With DFT-r2SCAN, we obtain for Sc₄TaN₅ (R3̄m) a computed band gap of 0.0 eV.

With DFT-HSE06, we obtain for BaPb₃S₄ (Pm3̄m) a computed band gap of 1.1 eV.

With DFT-HSE06, we obtain for LiCaAs (P4/nmm) a computed band gap of 1.7 eV.

Calculations on Ca6Ge2Se3S5 (Cm) with DFT-HSE06 yield a computed band gap of 1.5 eV.

With DFT-r2SCAN, we obtain for ZrFeAl₅ (P4/mmm) a computed band gap of 0.0 eV.

With DFT-r2SCAN, we obtain for ZrNiPd2 (I4/mmm) a computed band gap of 0.0 eV.

Calculations on HP3-SiS₂ (start: r²SCAN) with GW (G₀W₀@r²SCAN) yield a computed band gap of 4.5 eV.

Calculations on In₂SeS₂ (I4₁md) with r²SCAN+rVV10 yield a computed band gap of 2.1 eV.